diamond cubic Si (Fd-3m), Au on Si's site next to C on Si's site, charge 0, Cs but nearly C3v symmetry, local vibrational mode: the 2nd highest of 2
functional: r2SCAN
Δω_harm (¹²C→¹³C at defect C): -20.1 cm-1